Calculated properties

We ran r²SCAN+U on NaFeP2O7 (P21/c) and found that its valence-band separation Ev1 − Ev2 within the VBM spin channel is 0.01 eV. We ran r²SCAN+U on Tl3CuMn2Cl9 (C2/m) and found that its valence-band separation Ev1 − Ev2 within the VBM spin channel is 0.23 eV. We ran r²SCAN on Ra2YOsO6 (Fm-3m) and found that its valence-band separation Ev1 − Ev2 within the VBM spin channel is 0.30 eV. We ran r²SCAN on Mn2ScS4 (P41) and found that its valence-band separation Ev1 − Ev2 within the VBM spin channel is 0.00 eV. When Cs2CdNp2Se6 (C2/m) is calculated with r²SCAN+rVV10, the valence-band separation Ev1 − Ev2 within the VBM spin channel is 0.04 eV. We ran r²SCAN+U on NaCrF4 (P21/c) and found that its valence-band separation Ev1 − Ev2 within the VBM spin channel is 0.02 eV. We ran r²SCAN+rVV10 on Li2PaSnCl8 (P-1) and found that its valence-band separation Ev1 − Ev2 within the VBM spin channel is 1.54 eV and its energy distance to the opposite-spin VBM is 1.54 eV. When CaLaPuO6 (P-31c) is calculated with r²SCAN, the valence-band separation Ev1 − Ev2 within the VBM spin channel is 0.19 eV. When Gd10C4Cl17 (P-1) is calculated with r²SCAN+rVV10, the valence-band separation Ev1 − Ev2 within the VBM spin channel is 0.26 eV.